Computed values

According to DFT-r2SCAN, Sn2CdTb (P4/mmm, no. 123) (remark: 4f moments left out) has a magnetic moment of 0.00 μB/atom. According to r2SCAN+rVV10, Nb5Ta2 (I4/mmm, no. 139) has an average volume per atom of 17.9 A^3/atom.